Calculated properties

According to PBEsol+SOC, AgCu3 (I4/mmm, No. 139) has a formation enthalpy of 0.08 eV/atom.
According to rev-vdW-DF2, HfSe8Sn2Zr (P-1, No. 2) (remark: doubtful: it includes the strain energy of another functional's geometry) has a formation enthalpy of -0.77 eV/atom.
According to DFT-LDA, Al4Ni3Ru2Ti (P4mm, No. 99) (remark: doubtful: it includes the strain energy of another functional's geometry) has a formation enthalpy of -0.67 eV/atom.
At the DFT-LDA level, S2Ti (P63/mmc, No. 194) (remark: doubtful: it includes the strain energy of another functional's geometry) shows a formation enthalpy of -1.31 eV/atom. Experimentally, S2Ti (P-3m1) has a formation enthalpy of -407.1 kJ/mol (298 K).
At the SevenNet-0 (machine-learned potential) level, NiZn2Cu4 (R3m) shows a formation enthalpy of -0.03 eV/atom.
According to RPA@r2SCAN, CO2 (Fm-3m, No. 225) has a formation enthalpy of 2.41 eV/atom.
According to SevenNet-l3i5 (machine-learned potential), WMoPt2 (Cmmm) has a formation enthalpy of -0.26 eV/atom.
At the HSE level, Ba4LiPt (C2/m, No. 12) shows a formation enthalpy of -0.30 eV/atom.
According to r²SCAN, AgAu2In2Pd (P3m1, No. 156) has a formation enthalpy of -0.23 eV/atom.
According to r2SCAN+rVV10, Zn6SnSSe6 (R3m) has a formation enthalpy of -0.56 eV/atom.
According to HSE, GaNiTa (F-43m, No. 216) (remark: doubtful: it includes the strain energy of another functional's geometry) has a formation enthalpy of -0.39 eV/atom.
At the SevenNet-l3i5 (machine-learned potential) level, CoMnNi3 (I4mm, No. 107) shows a formation enthalpy of 0.05 eV/atom.